First-principles data

Task: estimate the PBEsol result for hexagonal cerium bromide (P6_3/m, No. 176).
Answer: largest spin moment on one atom 0.985 μB

Q: What does WC give for monoclinic Zn2SrCs2Se4 (010) (C2/m, No. 12) (film thickness 8.4 Å)?
A: The electron affinity is 2.66 eV.

Q: What does vdW-DF2 give for orthorhombic MoWTa2S8 (Imm2, No. 44)?
A: The density of states within about 0.4 eV of the Fermi level is 0.383 states/eV per atom.

Q: What does LDA give for cubic Al3MnLa (Pm-3m, No. 221)?
A: The density of states within about 0.4 eV of the Fermi level is 0.372 states/eV per atom.

Task: estimate the HSE06 result for rhombohedral LuFrS2 (11-20) (R-3m, No. 166) (film thickness 9.9 Å).
Answer: electron affinity 1.56 eV

Q: What does MS0 give for a Pb substitutional on Zn in stannite copper zinc germanium sulfide (1/4 substitution) (remark: doubtful: it includes the strain energy of another functional's geometry)?
A: The substitution energy is 1.96 eV.

Task: estimate the GW (G0W0@PBEsol) result for a Hf substitutional on Ti in tetragonal TiAg4Te4 (I-42m, No. 121) (1/4 substitution).
Answer: calculated widest gap near the Fermi level 2.129 eV and calculated gap between filled and empty levels 2.129 eV

Q: What does LDA (VWN) give for Mn3Fe5 (Pmm2)?
A: The magnetic moment is 0.00 μB per atom.